1. amorphous phase of InGaZnO4 (270 K/ps quench), O atom (neighbours Zn at 1.98 Å (which has 4 O), Zn at 1.99 Å (5 O), In at 2.04 Å (4 O), Zn at 2.18 Å (4 O); 3.21 Å from the defect) at an O vacancy (charge +2; the missing O was bonded to 2 In and 1 Ga; nearest metals Ga at 1.9 Å, In at 2.4 Å, In at 2.6 Å, Ga at 3.5 Å and Ga at 3.5 Å): r2SCAN with a full core hole (remark: such values missed their lab check; a learned potential made the glass) E_onset(with defect) − E_onset(without defect) for the same atom's O K-edge absorption -0.85 eV, shift in the center of gravity of the O K-edge absorption relative to the same atom without the defect -0.05 eV